Calculated properties

When the reaction P(SiH3)3(g) → P(SiH3)2* + SiH3* (dissociative adsorption) at neighbouring atoms of two dimers in one row (bare Si and bare Si) on otherwise H-covered Si(001)-2×1 (2.36 nm² cell) is calculated with r2SCAN+rVV10 (remark: this method missed its lab check on barriers; a lower path may exist), the E$_a$ (relative to the adsorbed state) is 0.09 eV, the energy of the transition state above the separated reactants is -1.32 eV and the backward reaction barrier is 1.47 eV.

We ran r2SCAN+rVV10 on the reaction O-AlCl(OH)* + H2O → O-Al(OH)2* + HCl (co-reactant's ligand exchange; following O-H* + AlCl3 → O-AlCl2* + HCl and then O-AlCl2* + H2O → O-AlCl(OH)* + HCl; the grafted Al is bonded to one O and one OH of the surface) on α-cristobalite SiO2(101) with 4.9 single silanols per nm² (1.63 nm² cell) (remark: this method missed its lab check on barriers; a higher saddle may lie on the way) and found that its forward barrier from the adsorbed state is 0.95 eV, its ΔE$_{TS}$ (vs. separated reactants) is -0.04 eV, its barrier for the reverse step from an intermediate is 0.63 eV and its overall activation energy (maximum energy increase from any state to any later state, including desorption) is 1.33 eV.

When the reaction InCH3(g) + NH2* → NH(InH(CH3))* (insertion in a surface bond) at a surface In atom on InN(0001) with co-adsorbed H on surrounding sites (H coverage of 3/4 monolayer, adjacent In-H group, surface supercell of 1.30 nm²) is calculated with RPBE//r2SCAN+rVV10 (remark: not checked against measurements; a higher saddle may lie on the way; the path was followed in a higher electronic state; the surface rearranged as it relaxed), the E$_a$ (relative to the adsorbed state) is 2.20 eV, the energy of the transition state above the separated reactants is 0.51 eV and the backward reaction barrier is 0.65 eV.

We ran HSE06-D3(BJ)//r2SCAN+rVV10 on the etch step (*Ge)3GeBr + HBr(g) → (*Ge)2GeBr2 + *GeH (HBr breaking the Ge-Ge back bond) on Ge(111) surface with each topmost Ge atom bonded to one H atom (1.25 nm² supercell) (remark: r2SCAN+rVV10 missed its lab check on barriers) and found that its forward barrier from the adsorbed state is 2.03 eV, its ΔE$_{TS}$ vs. isolated reactants is 1.74 eV and its ΔE‡_rev is 1.29 eV.

We ran r2SCAN+rVV10 on the etch step (*C)3Si• + F2(g) → (*C)3SiF + F(g) (the dangling bond taking F from F2) on H-terminated 4H-SiC(0001) (one H per surface Si atom) (0.98 nm² supercell) (remark: this method missed its lab check on barriers; no saddle was found; on the hexagonally stacked one of this polytype's two terraces; semilocal DFT tends to lower or remove radicals' barriers) and found that its E$_{act}$ (measured from the beginning of the reaction pathway) is 0.00 eV.

When the etch step ClF3(g) → ClF2 (on 1 O) + F (on 1 Sn) (ClF3 breaking its Cl-F bond) on bare rutile SnO2(110) (1.29 nm² cell) is calculated with r2SCAN+rVV10 (remark: not checked against measurements; no saddle was found; sensitive to the slab's thickness; the barrier from the intact adsorbed state is unknown), the E$_{act}$ (measured from the beginning of the reaction pathway) is 0.00 eV.

We ran HSE06-D3(BJ)//r2SCAN+rVV10 on the etch step *OH + *OH → *O + H2O(g) (H2O forming from OH and a neighbouring OH; once the site has reacted with 2 HF) on adsorbate-free β-Ga$_2$O$_3$(010) (1.37 nm² supercell) (remark: not checked against measurements; a higher saddle may lie on the way; the initial surface may have a lower form; the saddle covers only a later part of the step; the surface is metastable, as it has a lower form) and found that its E$_{act}$ is 1.81 eV.

We ran RPBE//r2SCAN+rVV10 on the etch step PF3(g) → F (on 1 Si) + PF2 (on 1 N and 1 Si) (PF3 breaking its P-F bond) on bare β-Si3N4(0001) (1.50 nm² cell) (remark: not checked against measurements; a barrierless path may exist; the path starts from an adduct; the saddle covers only a later part of the step; the surface is metastable, as it has a lower form) and found that its forward barrier from the adsorbed state is 0.10 eV and its ΔE$_{TS}$ vs. isolated reactants is -0.64 eV.

We ran r2SCAN+rVV10 on the reaction N-H* + InMe3 → N-InMe2* + CH4 (first ligand exchange) on GaN(10-10), with one NH2 on each top Ga and one H on each top N (0.99 nm² cell) (remark: this method missed its lab check on barriers; a lower path may exist) and found that its forward barrier from the adsorbed state is 1.41 eV, its ΔE$_{TS}$ (vs. separated reactants) is 0.27 eV, its backward activation energy from the adsorbed product complex is 1.64 eV and its overall activation energy (maximum energy increase from any state to any later state, including desorption) is 1.41 eV.

We ran rev-vdW-DF2//r2SCAN+rVV10 on the etch step F2(g) → F (on a further Ge and a further Si) + F (on the site's own Si), with the surface's Ge-Si parted (the first reaction of F2 near the Si-Ge dimer bond of (*Ge)2(*GeF)SiF) on Si$_{0.5}$Ge$_{0.5}$(100)-(2×1) slab with every dimer atom bonded to a single F (near the site: one Ge atom starts bonded to F at 1.74, Si at 2.40, Si at 2.41, Si at 2.46 Å, 1.22 nm² cell) (remark: r2SCAN+rVV10 missed its lab check on barriers; another bond may react more easily; one random arrangement of the alloy; the saddle may be that of another motion) and found that its activation energy E$_a$, referenced to the adsorbed state is 0.04 eV, its ΔE$_{TS}$ (relative to the separated reactants) is -0.09 eV, its backward reaction barrier is 6.59 eV and its overall barrier (largest rise from any state to a later one) is 0.04 eV.

We ran r2SCAN+rVV10 on the etch step (*NH)2(*O)SiF + HF(g) → (*NH)2SiF2 + *OH (HF breaking the Si-O back bond) on a-Si$_2$N$_2$O (1.7 NH$_2$ nm⁻², 3.4 OH nm⁻², 3.4 NH nm⁻²) (Si center with initial d(Si–F) = 1.59 Å, d(Si–O) = 1.64 Å and d(Si–N) = 1.69, 1.71 Å, breaking the 1.64 Å bond, cell area 1.18 nm²) (remark: this method missed its lab check on barriers; a higher saddle may lie on the way; its edge-sharing tetrahedra may be unusually reactive; one patch of a glass that a learned potential made; one site of one small amorphous model; the surface is metastable, as it has a lower form) and found that its forward barrier from the adsorbed state is 1.84 eV.

When the ligand transfer F* + SiCl(CH3)3 → Cl* + SiF(CH3)3, which hands Cl to a top Al atom (originally bonded to 2 O and 2 F) on am-Al$_2$O$_3$ with 7.2 F per nm² of surface (surface unit cell of 1.11 nm²) is calculated with r2SCAN+rVV10 (remark: this method missed its lab check on barriers; one patch of a glass that a learned potential made; the barrier may be largely the molecule's release from another site; the surface is metastable, as it has a lower form), the activation energy E$_a$, referenced to the adsorbed state is 0.95 eV, the ΔE$_{TS}$ (relative to the separated reactants) is 0.11 eV and the backward barrier from the adsorbed product state is 0.71 eV.

We ran RPBE//r2SCAN+rVV10 on the reaction O-Ta(NMe2)4* + H2O → O-Ta(NMe2)3(OH)* + HNMe2 (co-reactant's ligand exchange; following O-H* + Ta(NMe2)5 → O-Ta(NMe2)4* + HNMe2; the grafted Ta is bonded to one O and one OH of the surface) on hydroxylated HfO$_2$ (monoclinic) ($\bar{1}$11), 2.3 terminal + 2.3 bridging OH/nm^2 (surface cell area 1.31 nm²) (remark: r2SCAN+rVV10 missed its lab check on barriers; a barrierless path may exist; the barrier may be largely the molecule's release from another site) and found that its E$_a$ (relative to the adsorbed state) is 1.67 eV, its energy of the transition state above the separated reactants is 1.37 eV and its backward barrier from the adsorbed products is 0.68 eV.

We ran RPBE//r2SCAN+rVV10 on the ligand transfer F* + HCOOH → HCOO* + HF, which hands HCOO to a top In atom (originally bonded to 6 F) on (01$\bar{1}$2)-oriented InF$_3$ surface (surface unit cell of 1.17 nm²) (remark: r2SCAN+rVV10 missed its lab check on barriers; a lower path may exist; the barrier may be largely the molecule's release from another site) and found that its activation energy E$_a$, referenced to the adsorbed state is 1.24 eV, its ΔE$_{TS}$ (relative to the separated reactants) is 0.66 eV and its backward barrier from the adsorbed product state is 0.27 eV.

We ran HSE06-D3(BJ)//r2SCAN+rVV10 with a ωB97M-V cluster correction on the reaction CH3* + H* → CH4(g) (recombinative desorption) at facing atoms of two dimer rows (Ge-CH3 and Sn-H) on otherwise H-terminated Ge(001)-(2×1) (surface cell area 2.56 nm²) (remark: r2SCAN+rVV10 missed its lab check on barriers) and found that its ΔE‡ is 2.69 eV.

When the reaction H2(g) + CH3* → H* + CH4(g) (exchange with a surface group; the molecule's H atom bonds to the surface group's C atom, and the rest of the molecule stays on the surface) at a surface In atom on otherwise clean InP(111)A with the 2×2 reconstruction (neighbouring P site occupied by H, cell area 1.80 nm²) is calculated with HSE06-D3(BJ)//r2SCAN+rVV10 (remark: not checked against measurements), the E$_a$ (relative to the adsorbed state) is 1.29 eV, the energy of the transition state above the separated reactants is 1.21 eV, the backward barrier from the adsorbed products is 1.84 eV and the overall activation energy, largest rise from any state to a later one, with desorption included is 1.29 eV.

We ran HSE06-D3(BJ)//r2SCAN+rVV10 on the reaction Al(CH3)3(g) → Al(CH3)2* + CH3* (dissociative adsorption; Al(CH3)2 goes to the Ga atom and CH3 to the As atom) at two top atoms that face each other across a trough (bare Ga and bare As) on clean GaAs(110) (1.35 nm² cell) (remark: r2SCAN+rVV10 missed its lab check on barriers) and found that its E$_a$ (relative to the adsorbed state) is 2.41 eV, its energy of the transition state above the separated reactants is 0.99 eV and its backward reaction barrier is 1.19 eV.

When the reaction Al-O + NH3 → Al-NH2 + H-O of one molecule with one Al-O bond in amorphous-phase Al$_3$O$_3$N (at one 1.78 Å bond picked for a low transition state and for a low product, with the attacked Al bonded to 4 O and 1 N, and the leaving O to 3 Al at angles of 131° and 134° to the bond) is calculated with r2SCAN+rVV10 (remark: barely checked against measurements; a learned potential made the glass; other bonds change too; probably about 0.2 eV too low, to judge by coupled cluster on molecules; the search is unsure in glasses with a metal; includes the molecule's move from another atom, where it may react more easily; the attacked bond doesn't fully break), the E$_a$ (from the molecule's lowest state next to the bond) is 0.72 eV.